Simulation summary

Compound & Case & Functional & Remark & Quadrupole coupling C_Q of ¹⁷O [MHz] & Field-gradient asymmetry η \\
\hline
a-InGaZnO$_4$ (cooling rate 3 K/ps) & O atom (bonded to 1 In and 3 Zn; 3.36 Å from the defect) at an O vacancy (charge 0; the missing O was bonded to 1 Ga and 3 Zn; nearest metals Ga at 1.6 Å, Zn at 1.8 Å, Zn at 1.8 Å, Zn at 3.1 Å and Ga at 3.4 Å) & r²SCAN & such values missed their lab check; a learned potential made the glass & 3.06 & 0.33 \\